DFT results

With DFT (r2SCAN), we obtain for Sb4MnSe8 in R-3m (in the unit cell of Ti4MnSe8) an electronic density of states near the Fermi level (within about 0.4 eV) of 0.260 states/eV per atom, a spin polarization near the Fermi level of 1.40 % and a highest spin magnetic moment among all atomic sites of 4.021 μB.